Calculated properties

| formula | space group | functional | result |
|---|---|---|---|
| Cu6SrAs2 | P4/mmm | r2SCAN | cell volume per atom 16 Å³/atom |
| Mn2MgO8 | P-3m1 | HLE17 | conduction-band effective mass 3.79 m_e |